crystal & space group & system & theory & shortest P–O bond length at the defect [Å] & net integrated spin magnetization [μB] \\
\hline
α-Al$_2$O$_3$ & R$\bar{3}$c & point defect P$_{Al}$, C1-symmetric defect with net charge -4 & r²SCAN & 1.809 & 0 \\